DFT results

crystal  space group  case  functional  result  experimental value
rhombohedral SrHf(BO3)2  R-3  -  G₀W₀@r2SCAN, before the exciton  computed G₀W₀ quasiparticle gap (excitonic effects neglected) 8.15 eV  -
rhombohedral LiMo2O4  R3m  -  r²SCAN  mass density 5.89 g/cm^3; energy above the convex hull of competing phases 38 meV/atom; energy of cohesion 5.53 eV per atom; N(E_F) 0.06 per eV per atom  -
orthorhombic Cs2MgBr2Cl2  Pnma  -  HSEsol  V/N 36.5 Å³ per atom  -
tetragonal AgCuIn2Te4  I-4  -  HSEsol  magnetization M 0.00 μ_B/atom  -
orthorhombic TiGaGe  Fdd2  no spin  r²SCAN  V/N 16.0 Å³ per atom  -
rhombohedral CoMnO3  R-3  -  GGA-PBE  maximum local magnetic moment 2.34 Bohr magnetons; spontaneous magnetization 0.00 T; magnitude of the spin polarisation of the Fermi-level density of states 100 %; energy by which FM order is favored over the best competing order -85 meV per magnetic atom  saturation magnetisation 0.161 T (ilmenite, 298 K)
tetragonal NbCo2Pt  I-4m2  -  r²SCAN  magnetization M 0.56 μ_B/atom  -
orthorhombic CeRuOs  Imma  -  r²SCAN  E_f -0.26 eV per atom  -
LiOH·H2O  Cm  -  HSE  computed band gap 6.55 eV  -
tetragonal Nb5O12  I-4  -  r²SCAN  magnetization M 0.06 μ_B/atom  -
monoclinic PbCu2O2  C2/c  neutral Cu vacancy, Cu-rich  r²SCAN  E_f 0.94 eV  -
tetragonal Li3AlCrN4  P-42m  -  r²SCAN  E_f -0.64 eV per atom  -
rhombohedral barium cobalt vanadate (BaCo2V2O8)  R-3  double counting: following, kelvin: 600  PBEsol+DMFT at 600 K  share of the density of states projected onto magnetic ions at the poorer gap edge in dynamical mean-field theory (0 if there is no gap or a wide band sets it) 8 %; mean long-time local moment on cobalt in dynamical mean-field theory 2.8 Bohr magnetons  -
BeMoO4  P3121  -  r2SCAN+U  shear elastic modulus 20.9 GPa; Young modulus 43.4 GPa  -
Ca2SiB7  Cmmm  -  r²SCAN  E_f -0.48 eV per atom  -
orthorhombic K3PdP2I  Cmmm  -  r2SCAN+rVV10  V/N 29.9 Å³ per atom  -
MnP2O6  C2/c  -  r2SCAN+U  V/N 12.1 Å³ per atom  -
La2Ir3Si2  Amm2  -  GGA-PBE  shear elastic modulus 43 GPa; Young modulus 116 GPa  -
tetragonal RbNi(CN)2Cl  I4/mmm  -  r²SCAN  magnetization M 0.00 μ_B/atom  -
trigonal BaHfCl6  P-31c  -  HSE  computed smallest valence-to-conduction band separation at the same k-point 5.59 eV  -
tetragonal EuOs2As2  I4/mmm  -  r²SCAN  mass density 11.82 g/cm^3; energy above the convex hull of competing phases 197 meV/atom; energy of cohesion 5.26 eV per atom; N(E_F) 0.52 per eV per atom  -
monoclinic rubidium orthovanadate (Rb3VO4)  P21  -  r²SCAN  magnetization M 0.00 μ_B/atom  -
orthorhombic U2BN2  Cmcm  -  r²SCAN  maximum local magnetic moment 1.37 Bohr magnetons; magnitude of the spin polarisation of the Fermi-level density of states 0.0 %  -
monoclinic LiAgFe2Te4  Pm  -  r²SCAN  E_f -0.26 eV per atom  -
tetragonal ZrMoPd6  I41/amd  -  r²SCAN  mass density 11.12 g/cm^3; energy above the convex hull of competing phases 51 meV/atom; energy of cohesion 4.92 eV per atom; N(E_F) 0.49 per eV per atom  -
BaZnSn2  P4/nmm  -  r²SCAN  magnetization M 0.00 μ_B/atom  -
ScMoReOs  F-43m  -  r²SCAN  computed band gap 0.00 eV  -
trigonal AgBiP2S6  P-31c  -  r2SCAN+rVV10  E_f -0.35 eV per atom  -
orthorhombic CsBaI3  Cmcm  -  r2SCAN+rVV10  V/N 50.6 Å³ per atom  -
tetragonal CuAuSn  I4/mmm  -  r²SCAN  V/N 18.1 Å³ per atom  -
trigonal Y2PtI2  P-3m1  -  GGA-PBE  E_f -1.28 eV per atom  -
trigonal Ca6Zr5TiF36  P-3m1  -  PBE0  E_f -4.01 eV per atom  -